With PBEsol, we obtain for trigonal ReAcMgO6 (P312, No. 149) a mh* (harmonic average over directions) of 2.021 m_e, a polycrystalline shear modulus in the Voigt-Reuss-Hill approximation of 44.18 GPa, a Hill-averaged Young's modulus of 117.5 GPa, an elastic constant C11 of 194.7 GPa and an elastic constant C12 of 96.75 GPa.
With LDA, we obtain for a tetragonal CaKAs(100) slab (P4/nmm, No. 129) (t_film = 7.6 Å) a computed E_gap of 0.65 eV.
With B3LYP, we obtain for an Al-for-Ga substitution in monoclinic GaAuS2 (Cc, No. 9) (sublattice concentration 1/8) a computed largest spacing between adjacent energy levels near the Fermi level of 2.759 eV and a computed gap between the highest occupied and lowest unoccupied levels of 2.759 eV.
With LDA, we obtain for rhombohedral CuCo4Ti3 (R-3m, No. 166) an electronic density of states near the Fermi level (within about 0.4 eV) of 0.796 states/eV per atom.
With HSE06, we obtain for an Au-for-Pd substitution (site 2 of 2) in orthorhombic Pd3NaGe2 (Imma, No. 74) (sublattice concentration 1/18) an electronic density of states near the Fermi level (within about 0.4 eV) of 0.173 states/eV per atom.
Calculations on rhombohedral Ni3CuIrTa (R3m, No. 160) with r2SCAN yield a computed E_gap of 0.00 eV.
With mBEEF, we obtain for a neutral O interstitial in Li2CO3 (P63/mcm) (36-atom cell, from the pure elements) (remark: doubtful: it includes the strain energy of another functional's geometry) an E_f of 2.71 eV.
Calculations on a S-for-O substitution in monoclinic FeC6N6H8O2 (C2/m, No. 12) (sublattice concentration 1/4) with PBEsol+DMFT yield a largest screened d-shell local moment in the paramagnetic phase of 3.814 μB and an instantaneous d-shell moment (maximum over sites) of 3.845 μB.
Calculations on a neutral Al antisite on the Ni site in cubic AlNiPtMg (F-43m, No. 216) (cell size N_atoms = 32) with r2SCAN yield an average outward displacement of the defect's nearest neighbors of 0.089 Å and a largest displacement of a host atom of 0.094 Å.
Calculations on an orthorhombic Ga3NAsSb(100) slab (Imm2, No. 44) (t_film = 5.6 Å) with PBEsol yield a workfunction of 4.67 eV.
With HSE06, we obtain for a monoclinic ZnSeF(100) slab (C2, No. 5) (t_film = 17.0 Å) a valence band maximum below the vacuum level of 6.28 eV.
With r2SCAN, we obtain for I substituting for S in Cu2ZnSnS4 (I-4) (1 in 16) a substitution energy of 1.44 eV.